YMnAl<sub>4</sub> in Pmma, No. 51
functional: DFT-r2SCAN
states at the Fermi level: 0.32 per eV per atom